crystal  symmetry  method  lowest zone-center optical phonon frequency (negative if imaginary) [1/cm]
Li4CaSb2  R-3m  PET-OMAD-S (machine-learned potential)  67.77